## W2Si3O12 (space group P321)
an optimally tuned hybrid (PBE-based) results
tuned share of exact exchange at short range: 45.5 %
spread of the Wannier function that it's tuned on: 0.77 Å²

## GeRuSe (space group Pmn21)
an optimally tuned hybrid (PBE-based) results
tuned share of exact exchange at short range: 4.3 %
spread of the Wannier function that it's tuned on: 2.51 Å²

## CdZn3C4N8 (space group C2)
an optimally tuned hybrid (PBE-based) results
tuned share of exact exchange at short range: 29.4 %
spread of the Wannier function that it's tuned on: 1.22 Å²

## MoAg4O4 (space group I-4)
an optimally tuned hybrid (PBE-based) results
tuned share of exact exchange at short range: 23.5 %
spread of the Wannier function that it's tuned on: 4.81 Å²